DFT results

We ran RPBE on interstitial C at the Si-terminated CoSi2(111)–Ta-terminated WC-type TaN(0001) coincidence boundary (one solute atom per 0.86 nm², matched at 7:12 surface cells, rotated by 10.9°, TaN strained by -2.2% and -2.2%) (remark: not checked against measurements; an idealized interface, with no sites tried inside the TaN; it's nearly two separate defects in one place) and found that its segregation energy from its most stable form, which pushes one Co off its site into an interstice, in bulk CoSi2 (negative if bound) (most stable site) is -1.81 eV.